Simulation summary

Within DD-PBE0 on HSE06 geometries, a defect pair of C replacing O and C replacing O in monoclinic hafnium oxide (space group P2_1/c, No. 14) (charge +1, spin 1/2, on the O site with 3 Hf at a mean 2.08 Å and the O site with 3 Hf at a mean 2.08 Å, about C1 symmetry, nucleus: Hf with 6 O at 2.05 to 2.21 Å and 1 C at 2.36 Å, 2.36 Å from the atom with the most spin) is found to have a spin density integrated over the atom's Voronoi cell of 0.042 electrons. A C interstitial in quartz (silica) (space group P3_221, No. 154) (charge +1, spin 1/2, about C1 symmetry, nucleus: Si with 3 O at 1.58 Å and 1 C at 1.97 Å, 2.69 Å from the atom with the most spin) was studied in PBEsol on HSE06 geometries (remark: a lower, rearranged state exists), where its spin density integrated over the atom's Voronoi cell equals 0.092 electrons. Within HSE06, a defect pair of a Si vacancy defect and a C vacancy defect in 3C-silicon carbide (3C polytype, charge -1, spin 1/2, about Cs symmetry, nucleus: Si with 4 C at 1.88 to 1.89 Å, 4.63 Å from the atom with the most spin, mean of 2 alike) is found to have a spin density integrated over the atom's Voronoi cell of 0.006 electrons, a net s-electron spin within the atom's projector augmented-wave sphere of 0.001 electrons, a p contribution to the site's PAW-sphere spin magnetisation of 0.003 electrons and an atomic d spin population ρ_d (PAW sphere) of 0.001 electrons. A defect pair of a Fe interstitial and a substitutional Zn impurity in diamond cubic silicon (space group Fd-3m, No. 227) (charge 0, spin 2, about Cs symmetry, nucleus: Si with 4 Si at 2.36 to 2.40 Å and 1 Fe at 2.91 Å, 2.91 Å from the atom with the most spin, mean of 2 alike) was studied in PBEsol on HSE06 geometries, where its spin density integrated over the atom's Voronoi cell equals 0.011 electrons. A defect pair of a N vacancy defect and C replacing Si in beta-silicon nitride (charge 0, spin 1/2, on the N site with 3 Si at a mean 1.73 Å, about Cs symmetry, nucleus: N with 1 C at 1.45 Å and 2 Si at 1.76 Å, 1.45 Å from the atom with the most spin) was studied in r²SCAN on HSE06 geometries, where its spin density integrated over the atom's Voronoi cell equals 0.083 electrons. A N vacancy defect in orthorhombic disilicon dinitride oxide (Si2N2O) (space group Cmc2_1, No. 36) (charge -2, spin 1/2, about C1 symmetry, nucleus: Si with 1 O at 1.64 Å and 3 N at 1.68 to 1.75 Å, 3.24 Å from the atom with the most spin) was studied in DD-PBE0 on HSE06 geometries, where its spin density integrated over the atom's Voronoi cell equals 0.017 electrons.